First-principles data

| Compound | Case | Functional | Remark | Result |
|---|---|---|---|---|
| entrance-channel complex of the gas-phase Zr(OH)2Cl2 + H2O → Zr(OH)3Cl + HCl protolysis | spin singlet | PBE0-D3(BJ)//ωB97X-D3(BJ) | not checked against measurements | enthalpy at 298 K relative to the separated reactants -57.0 kJ/mol |
| gaseous ZrC17H34O6 in the saturated vapor over solid Zr2(C8H13O3)2(OiPr)6 (C8H13O3 has SMILES CC([O-])=CC(=O)OC(C)(C)C) | crystal of discrete molecules packed in P-1, 2 f.u. in the primitive cell | PBE0-D4//rev-vdW-DF2 | the same calculation in rev-vdW-DF2 missed its lab check on differences between like compounds; melting and decomposition are ignored; this method overstates metal-organics' vapor pressures, on average over tenfold; a very soft mode may overstate the entropy and pressure | mole fraction (at the temperature where the vapor pressure is 1 Torr) 0.51 |
| β-Si3N4(0001) with 6.0 NH2 and 6.0 NH per nm² | C atom (in a molecule with no bond to the surface; bonded to 3 H and C; one of 6 alike) of intact adsorbed W(NtBu)2(NMe2)2, coverage 0.67 per nm² | HSE06 ΔSCF on r2SCAN+rVV10 geometries | its lab check passed, but had no case like this | core-level C 1s binding energy (from the vacuum level of the adsorbate-free surface, calibrated to one measured line) 289.11 eV |
| AlN(10-10), with one OH on each top Al and one H on each top N | Cl atom (bonded to B; accepting an H bond from O; one of 3 alike) of intact adsorbed BCl3, coverage 1.08 per nm² | HSE06 ΔSCF on r2SCAN+rVV10 geometries | not checked against measurements; the surface is metastable, as it has a lower form; a bond of the surface opens | core-level Cl 2p3/2 binding-energy shift (relative to Cl bonded to B in gaseous BCl3) -3.54 eV |